Calculations on arsenic at an interstitial site in ordered Ga0.5Al0.5Sb (No. 115) (ordered alloy) with HSE06 yield a shortest As–Ga bond length, q = +1 of 2.36 Å and a shortest As–Ga bond length, q = -1 of 2.39 Å.